Computed values

Q: What does hybrid DFT (HSE06) give for TiNbCuAl5 (space group P4/mmm)?
A: The theoretical VBM–CBM gap is 0.00 eV.